Crystal, Symmetry, Case, Functional, Remark, Result
CH2CCH2 adsorbed on the Al-terminated θ-CuAl2(001) surface, -, -, detailed balance with unit sticking on r2SCAN+rVV10//rev-vdW-DF2, the same calculation in rev-vdW-DF2 missed its lab check on binding energies, base-10 logarithm of the desorption rate constant in s⁻¹ at 200 °C -7.5; base-10 logarithm of the desorption rate constant in s⁻¹ at 300 °C -3.1; base-10 logarithm of the desorption rate constant in s⁻¹ at 400 °C 0.0
"TiSi2(131) surface step CH3NH(ad) → CH2NH(ad) + H(ad) (Strukturbericht C54, Si/Ti-terminated, cell edges a < b < c)", -, -, harmonic transition-state theory on r2SCAN+rVV10//rev-vdW-DF2, "the same calculation in rev-vdW-DF2 missed its lab check on barriers; the barrier may be too low, as DFT didn't follow the whole path", "log10 k_fwd (s⁻¹) at 200 °C 1.9; log10 k_fwd (s⁻¹) at 300 °C 3.8; log10 k_fwd (s⁻¹) at 400 °C 5.1; log₁₀(k_−1/s⁻¹), reverse step, per site with θ = 1 for each reacting adsorbate, T = 300 °C 5.0"
Pt2Mo-type Ni2V, Immm, "(101) top surface, current along [010], single crystal with fully diffuse surfaces", r2SCAN + a Boltzmann size-effect model, not checked against measurements; its bulk resistivity comes from a calculation that missed its lab check, resistivity of a 5 nm wide square wire at 295 K 27.8 micro-ohm cm; resistivity of a 10 nm wide square wire at 295 K 20.5 micro-ohm cm; resistivity of a 20 nm wide square wire at 295 K 17.0 micro-ohm cm
first transition state in the aqueous cleavage of the Al-O bond of Al(OH)2(H2O)-OSi(OH)3 (a cluster model of a silicate of Al) by H2O2 (keeping its O-O bond), -, "3 further explicit waters, etchant at 1 mol/L, a path on which the metal first binds the new group; at this point: Al-O forms", B3LYP-D4/C-PCM, -, Al–O distance to the leaving group 1.734 Å; abs(ν_imag) 64 cm^-1; length of the partially formed Al-O bond 2.737 Å; entering group–reaction centre–leaving group angle 82 deg
bare Mo(110) surface, -, "band of the in-plane vibration of H bonded to three Mo (the lower in wavenumber of 2 such; one mode per cell) at the reacting site before the step Br* + H* → HBr (earlier: HBr dissociates at a bond to H), 1.1 nm² cell", rev-vdW-DF2, such values missed their lab check in r2SCAN+rVV10, ω_harm 777 cm^-1
glassy Si4O5N2, -, "one N2 molecule, at one cell's bottleneck, in a ring of 7 Si, 3 N and 4 O atoms, centred 2.13 Å from the nearest atom of the undisturbed glass, closest contact N to O 2.53 Å", transition-state theory on r2SCAN+rVV10, not checked against measurements; a learned potential made the glass; uncertain by an order of magnitude or more; a real film may be far more permeable, log10 of that cell's dilute-gas permeability in mol/(m s Pa) at 25 °C -35.7; log10 of that cell's dilute-gas permeability in mol/(m s Pa) at 200 °C -28.2; log10 of that cell's dilute-gas permeability in mol/(m s Pa) at 400 °C -24.4; log10 of that cell's dilute-gas permeability in mol/(m s Pa) at 900 °C -20.4
monoclinic Ga2O3, -, "Si_Ga–O_i, charge -1, on the Ga site with 4 O at 1.84 to 1.87 Å, atom: O with 1 Si at 1.70 Å, 2 Ga at 1.90 to 2.02 Å and 1 O at 2.22 Å, part of the defect", r²SCAN, -, O Bader charge q (ground state) -1.45 e
amorphous In-Ga-Zn-O (In:Ga:Zn = 2:2:1), -, "In atom (bonded to 5 O; 3.26 Å from the defect) at interstitial H (charge -1; as a hydroxyl; nearest metals Ga at 2.4 Å, In at 2.4 Å, Zn at 2.5 Å, Zn at 2.7 Å and In at 3.1 Å)", LAK on r2SCAN geometries, "such values missed their lab check, which had only other elements; a learned potential made the glass; metals trap two of the electrons, and in HSE06 such forms are almost never as stable as charge +1; includes a lasting rearrangement of the glass", quadrupole coupling constant C_Q of ¹¹⁵In -293 MHz
"dangling bond on an N atom bonded to two Si, near Si3N4/polar-GaN interfaces", -, "4.8 Å into the amorphous Si3N4 from interface 2, the N face, (000-1), of GaN against Si3N4, total charge 0, reaction: N• + H2 → N-H + H", HISS + transition-state theory with a kT/h prefactor, one path at one site in one model; not checked against measurements, base-10 logarithm of the reverse rate constant (s⁻¹) including zero-point energy at 125 °C 4.8; base-10 logarithm of the reverse rate constant (s⁻¹) including zero-point energy at 400 °C 8.4
shorted capacitor of wurtzite Al0.67Sc0.33N (0001) on Ti-ended TiN(111) and under Ru(0001), -, "8 cation planes thick, ordered alloy with zigzag chains of the rarer cation, rock-salt TiN and hcp Ru strained to fit the film, abrupt single-domain model, polarized away from the top interface, planes counted from the interface that the polarization points away from", r2SCAN+rVV10, not checked against measurements; the bottom electrode is strained by up to 5.6%, mean Bader charge per cation in cation plane 1 2.21 e; mean Bader charge per cation in cation plane 2 2.23 e; mean Bader charge per cation in cation plane 3 2.23 e; mean Bader charge per cation in cation plane 4 2.23 e; mean Bader charge per cation in cation plane 5 2.23 e; mean Bader charge per cation in cation plane 6 2.23 e
Bi2Ni, C2/m, "r2SCAN structure, axes b < c < a", r2SCAN + Boltzmann transport with a constant relaxation time, this method missed its lab check on Hall coefficients for a constant mean free path; the mean Hall coefficient's sign depends on the scattering that is assumed, direction-averaged initial slope dρ_H/dB of the ordinary Hall resistivity at 295 K (negative if electron-like) 0.083 ×10⁻¹⁰ m³/C
gas-phase dissociative ionization e⁻ + AlMe2(SiCl3) → AlMe2⁺ + SiCl3 + 2 e⁻, -, -, CCSD(T)//ωB97X-D3(BJ), not checked against measurements, thermodynamic energy threshold E_thr at 0 K 9.41 eV